Within rev-vdW-DF2, Sc₂ZnCdSn₂ in Amm2 (remark: doubtful: it includes the strain energy of another functional's geometry) is found to have a mixing energy relative to ScZnSn and ScCdSn in the P63/mmc structure of 16.45 meV/atom.